Simulation summary

| compound | space group | case | method | remark | result |
|---|---|---|---|---|---|
| gas-phase electron-impact dissociative ionization Mo(CF3)Cl5 + e⁻ → Cl⁺ + Mo(CF3)Cl4 + 2e⁻ | - | - | B2GP-PLYP-D3(BJ)//ωB97X-D3(BJ) | not checked against measurements | E_th (thermochemical, 0 K) 14.62 eV |
| In-Zn-O in the amorphous phase (In:Zn at. ratio 1:3) | - | O atom (bonded to 2 In and 2 Zn; 3.86 Å from the defect) at an O vacancy holding two H (charge +2; as one H on metal and a hydroxyl; the missing O was bonded to 1 In and 3 Zn; nearest metals Zn at 2.0 Å, Zn at 2.3 Å, Zn at 2.4 Å, In at 2.4 Å and Zn at 3.2 Å) | DFT-r2SCAN | such values missed their lab check; a learned potential made the glass | ¹⁷O quadrupole coupling C_Q (eQV_zz/h) 0.91 MHz; asymmetry parameter of the nuclear quadrupole interaction 0.75 |
| CH3C(CH)NC* on Ni/Si-terminated NiSi(111) | - | - | RPBE//rev-vdW-DF2 | the same calculation in rev-vdW-DF2 missed its lab check; the surface itself rearranges | formation energy relative to CH4(g), NH3(g) and H2(g) 6.39 eV |
| dissociative ionization of gaseous AcOH by electron impact to give HOCO + CH3⁺ + 2 e⁻ | - | parent molecule: acetic acid | ωB97M-V//ωB97X-D3(BJ) | - | E_th (thermochemical, 0 K) 13.83 eV |
| VAl3 (112) | I4/mmm | axes: 3.8 × 3.8 × 8.3 Å | RPBE//rev-vdW-DF2 | not checked against measurements | surface energy γ 1.38 J m-2 |
| thermal ALD of Ni2Si on Ni-terminated δ-Ni2Si(100) (axes b < a < c) from Ni(CH2CHCH2)Cp, then Si2H6 | - | doses: 10 Pa for 2 s then 100 Pa for 10 s, with 5 s purges | a mean-field microkinetic model on r2SCAN+rVV10//rev-vdW-DF2 (worse than guessing on published processes) | this model missed its lab check; growth from the precursor alone may be false; the precursor already loosens a ligand as it lands; the model has no sink for the precursor's carbon, so any that stays limits growth; saturation is unsure, as dense layers rebuild the surface; no growth of Ni2Si, with solid C favoured; that may be false, as this functional puts deposition too far uphill | net Ni gain per ALD cycle at a substrate temperature of 200 °C 0.00 atoms/nm²; net Si gain per ALD cycle at a substrate temperature of 200 °C 0.00 atoms/nm²; net Ni gain per ALD cycle at a substrate temperature of 300 °C 0.00 atoms/nm²; net Si gain per ALD cycle at a substrate temperature of 300 °C 0.00 atoms/nm²; net Ni gain per ALD cycle at a substrate temperature of 400 °C 0.00 atoms/nm²; net Si gain per ALD cycle at a substrate temperature of 400 °C 0.00 atoms/nm² |
| bare RuAl(110) | - | N atom (bonded to 2 C and Zr; N-C 1.43 Å, N-Zr 2.08 Å) of intact adsorbed Zr(NMe2)4, coverage 1.00 per nm² | r2SCAN+rVV10 | - | z − z(top heavy atom of the adsorbate-free surface) 2.9 Å |
| LaPtSi2 | Cmcm | r2SCAN-optimized geometry with lattice parameters c < a < b | r2SCAN with spin–orbit coupling + Boltzmann transport with a constant mean free path | the same calculation in r2SCAN missed its lab check; so anisotropic that a polycrystal's value can lie far from the mean | normal Hall coefficient at 295 K (low field along a, negative for n-type conduction) 3.12 ×10⁻¹⁰ m³/C; initial slope dρ_H/dB of the ordinary Hall resistivity for B ∥ b at 295 K (negative if electron-like) 1.38 ×10⁻¹⁰ m³/C; low-field ordinary R_H (295 K, H ∥ c) 3.60 ×10⁻¹⁰ m³/C; direction-averaged ordinary low-field Hall coefficient R_H at 295 K (negative for electrons) 2.70 ×10⁻¹⁰ m³/C |
| dissociation of adsorbed SiBr2CH3 into SiBrCH3* and Br* on Si-terminated NbSi2(10-12) | - | - | harmonic transition-state theory on RPBE//rev-vdW-DF2 | no saddle, as the path falls straight to the products | log₁₀ of the forward rate constant k_f (s⁻¹) at 200 °C 11.0; log₁₀ of the forward rate constant k_f (s⁻¹) at 300 °C 11.3; log₁₀ of the forward rate constant k_f (s⁻¹) at 400 °C 11.5; log10 of the backward rate constant in site⁻¹ s⁻¹ at 300 °C and unit coverages 7.4 |
| Mo | Im-3m | [010]-oriented step edge on the (100) face, non-reconstructed (501) vicinal slab, 1 ML step height, 7.8 Å terrace width | LDA on rescaled PBEsol geometries | the same calculation in r2SCAN+rVV10 missed its lab check; not converged with the slab's thickness or the k-mesh | E_step per period along the step 46 meV; step formation energy β per unit length 14.8 meV/Å |
| clean Si0.75Ge0.25(001)-2×1 | - | band of the bend of SiH bonded to two Cl and Si (the higher in wavenumber of 2 such; one mode per cell) at the reacting site after the step SiH2Cl2(g) → SiHCl2* + H* (at the two atoms of one dimer (bare Si and bare Si)), 2.4 nm² supercell | r2SCAN+rVV10 | the product may have lower forms | harm. freq. 779 cm-1 |
| an O vacancy near the interface of HfO2/SiO2 on Si(001) | - | 1.1 Å into the amorphous HfO2 from interface 2, the first interface of SiO2 with HfO2, total charge 0, reaction: the O vacancy + H2 → 2 H on its cations | DFT-HSE06 | one path at one site in one model; the start was held apart, and is no minimum; the H2 is bound to the site; not checked against measurements | IS energy referenced to the separated reactants, neutral site and gas-phase H2 0.82 eV |